Ba₂ZnAs₂ (barium zinc arsenide) (Ibam, orthorhombic); r2SCAN+rVV10; Ba 5p electron count per atom (filled states) 6.0; occupied Ba 5p band center relative to the valence band maximum -13.36 eV; Zn 3d electron count per atom (filled states) 10; occupied Zn 3d band center relative to the valence band maximum -6.98 eV; As 4s electron count per atom (filled states) 1.8; occupied As 4s band center relative to the valence band maximum -9.80 eV
Ni₃Co₃S₈ (nickel cobalt sulfide) (R-3m, rhombohedral); r2SCAN; ε2^inter(0.5 eV) 44; ε2^inter(0.75 eV) 20; ε2^inter(1 eV) 17; ε2^inter(1.25 eV) 19; ε2^inter(1.5 eV) 17; ε2^inter(2 eV) 20
SrTeS2 (C2/c); r2SCAN + spin-orbit coupling; energy separation of the spin-split valence bands 0.00 meV; k-linear spin-splitting coefficient of the valence band 0.00 eV Å; spin splitting ΔCB 0.00 meV; spin-splitting parameter α of the conduction band 0.00 eV Å
C13H5F5O2 (P21); r2SCAN+rVV10; modulus of rigidity (G) 6.0 GPa; tensile modulus 15.6 GPa; negative ratio of transverse to axial strain 0.30; theoretical density 1.83 g/cm3; bulk modulus −V(∂P/∂V) 12.8 GPa; universal elastic anisotropy (AU) 1.9
Sr₂TaN₃ (strontium tantalum nitride) (Cmcm, orthorhombic); r2SCAN; Ta NQCC (absolute value) 1336 MHz; Ta NQR frequency ν_NQR (highest line) 283 MHz
Sr₂Zn₅Ge₃ (strontium zinc germanide) (Ibam, orthorhombic); r2SCAN; enthalpy of formation -0.4 eV/atom
intermetallic MnIr₄Al₅ (P4/mmm, tetragonal); r2SCAN; avg. Bader charge (Mn) -0.59 e; avg. Bader charge (Ir) -2.38 e; avg. Bader charge (Al) 2.02 e
SrGa2 (Imma); r2SCAN; Ga 4s electron count per atom (filled states) 1.2; Ga 4s-band center vs. EF (occupied states) -6.60 eV; Ga 4p electron count per atom (filled states) 2.5; Ga 4p-band center vs. EF (occupied states) -2.75 eV